Simulation summary

compound	space group	case	functional	WF [eV]	lab value
Hf2CSi(100) slab	#31	9.6 Å slab	r²SCAN	4.10	-
B1 VC(001) slab	-	8.2 Å slab	PBEsol	4.27	VC (Fm-3m): work function 3.8 eV
Ni3Fe2(100) slab	#12	10.6 Å slab	LDA	4.73	-
As	-	substitutional selenium atom in a sheet, biaxially strained in plane by +2%, doped at 1 in 32	LDA	4.14	-
SnHfS2Se2	-	antimony replacing tin in a sheet, 25% Sb doping	rev-vdW-DF2	6.30	-
SrBa2Si6(11-20) slab	#164	4.0 Å slab	PBEsol	3.58	-
CoNiSi4	P4/mmm	(101) surface, 9.2 Å film	PBEsol	5.07	-
NiCo2Fe3(010) slab	#65	11.7 Å slab	RPBE	4.25	-
Ta3ZrHf2N6(10-10) slab	#189	9.2 Å slab	PBE	4.07	-
RuMo(11-20) slab	#187	9.6 Å slab	PBE	4.32	-
TiSi	-	(001) film, about 10 Å thick, with Al for the outermost Si	PBE	4.20	-
ε-TaN(10-10) slab	#189	10.5 Å slab	PBE	3.35	TaN (phase not stated): work function 4.3 eV (film, approximate, gate metal)
Ag3As(0001) slab	#194	9.6 Å slab	RPBE	4.34	-
CoGa	-	(110)-oriented film, t ≈ 12 Å, outermost Ga atoms replaced with Al	revPBE	4.61	-
güggenite (Cu2MgO3)	-	(010) face, 9.5 Å slab	PBEsol	5.53	-
Ni2SiGe(010) slab	#26	5.7 Å slab	PBEsol	4.43	-